| Formula | Space group | Method | Remark | net spin moment [μB per atom] |
|---|---|---|---|---|
| La2Pd11Ga3Th4O10 | P4mm | DFT (r2SCAN) | - | 0.00 |
| CsRh2P2 | I4/mmm | DFT (r2SCAN) | - | 0.00 |
| ReRuB | Cmmm | DFT (r2SCAN) | - | 0.00 |
| NaFePO4 (sodium iron phosphate) | Pna2_1 | r2SCAN+U | - | 0.00 |
| HfF3 (hafnium trifluoride) | Pm-3m | r2SCAN+rVV10 | - | 0.23 |
| Hf2CH2 | P-3m1 | DFT (r2SCAN) | - | 0.00 |
| Mg2TaON2 | P6_3/mmc | DFT (r2SCAN) | - | 0.00 |
| ReFe3Si4 | P4/mmm | DFT (r2SCAN) | - | 0.00 |
| KP3 | R3 | DFT (r2SCAN) | - | 0.00 |
| chalcopyrite CuInSe2 | I-42d | DFT (r2SCAN) | - | 0.00 |
| MgNiBe4 | F-43m | DFT (r2SCAN) | - | 0.00 |
| NaCuSi | Pnma | DFT (r2SCAN) | - | 0.00 |
| La16As2O16Te3Se2 | Immm | r2SCAN+rVV10 | - | 0.00 |
| Co2Sn5 | C2/c | DFT (r2SCAN) | - | 0.00 |
| NbSe2 (niobium diselenide) | P6_3/mmc | DFT (PBEsol) | - | 0.00 |
| SiAsH | R3m | r2SCAN+rVV10 | - | 0.00 |
| Bi2Ge2O7 | P21/c | DFT (r2SCAN) | - | 0.00 |
| TlLaSe2 | R-3m | DFT (r2SCAN) | - | 0.00 |
| cubic K2Cd2(SO4)3 | - | hybrid DFT (HSE06) | - | 0.00 |
| AlGeAs | P3m1 | DFT (r2SCAN) | - | 0.00 |
| garnet-type Na3Li3Fe2F12 | - | DFT (r2SCAN) | the magnetic order is undecided | 0.00 |
| Ba4Rh6O19 | I23 | DFT (r2SCAN) | the magnetic order is undecided | 0.41 |
| K2Li2Ba4Ag4Po3Te9 | Pmm2 | r2SCAN+rVV10 | - | 0.00 |
| YMo2Al4B | I4/mmm | DFT (r2SCAN) | - | 0.21 |